{"compound": "Sr4Mg2WTeO12", "space_group": "P-1", "system": "(21-1) surface", "method": "r2SCAN+rVV10", "remark": "perhaps lowered by a distortion", "surface energy per unit area [J/m^2]": 1.49}